Q: What does Boltzmann equation in PET-MAD, on a structure that the potential relaxed and DFT didn't give for NiPtO2 (Pmmm) (temperature: 300)?
A: The coherence fraction κ_C/κ_L at room temperature (MLIP, BTE) is 0.04 %, the MLIP-BTE ratio of four-phonon to total scattering for heat-conducting modes at room temperature is 5.0 %, the Λ_50 at room temperature (phonon BTE, MLIP) is 177.4 nm, the phonon thermal conductivity along a at room temperature from the BTE with MLIP force constants is 121.81 W/(m·K), the phononic thermal conductivity κ_ph parallel to the crystallographic b axis at room temperature from the BTE with a machine learning potential (MLP) is 143.15 W/(m·K) and the phonon thermal conductivity along the c axis at room temperature from the BTE with an ML potential is 92.51 W/(m·K).